DFT results

When Hf₄N₃ (R3m, rhombohedral) is calculated with r²SCAN, the net spin moment (with spin-orbit coupling) is 0.66 μB per formula unit.
When PrNiSi₂ (Cmcm, orthorhombic) is calculated with r²SCAN, the colour CIELAB (L*) is 75, the colour CIELAB (a*) is 2, the colour CIELAB (b*) is 2 and the colour CIELAB (C*) is 3.
When Ac2MgN2I2 (I4/mmm) is calculated with r2SCAN+rVV10, the formation energy is -1.5 eV/atom.
When Ni2HfTe3 (P21/m) is calculated with r2SCAN+rVV10, the states at the Fermi level is 0.64 per eV per atom.
We ran r²SCAN on SrTi₂F₁₀ (C2/c, monoclinic) and found that its electron mass (at 6° from a) is 3.0 m_e and its electron mass (at 6° from the normal to the ab plane) is 7.6 m_e.
We ran r²SCAN on Ca₂NiPtSn₄ (Amm2, orthorhombic) and found that its volume is 22 Å³/atom.
We ran r2SCAN+U on BiFe(AsO₄)₂ (I4̄m2, tetragonal) and found that its sizes of spin moments (with spin-orbit coupling, Fe) is 4.18 μB.
When CaCr₂(PO₄)₂ (P1̄, triclinic) is calculated with r2SCAN+U, the elastic constant (C45) is -7.7 GPa, the elastic constant (C46) is -3.7 GPa and the elastic constant (C56) is 9.8 GPa.